crystal & symmetry & method & remark & energy of mixing from KCaAs and KCaBi in the P4/nmm structure [meV/atom] \\
\hline
tetragonal K$_{4}$Ca$_{4}$Bi$_{3}$As & I4mm, No. 107 & hybrid DFT (HSE06) & doubtful: it includes the strain energy of another functional's geometry & 6.721 \\